With PBE+D3(BJ), we obtain for HfTaS2Se2 (space group Pm) a unit-cell edge length a of 5.930 Å, a cell length b of 3.501 Å, a lattice constant c of 6.089 Å, a mass density of 7.638 g/cm^3, a mean nearest-neighbour distance of 2.526 Å and a β (conventional cell) of 90.14 °.

Calculations on YGe (space group No. 63) (on the lattice of ScGe) with DFT-PBEsol (remark: doubtful) yield a mean Fermi velocity ⟨v_F⟩ of 4.681 10⁵ m/s.

With DFT-PBEsol, we obtain for Ga₃Te₂S (space group No. 164) (P-3m1 order with 33% unlike pairs) a volume of 22.0 Å3/atom.

With DFT-PBE, we obtain for AuAg2Bi (space group P-6m2) (remark: doubtful) a mean Fermi velocity ⟨v_F⟩ of 9.532 10⁵ m/s.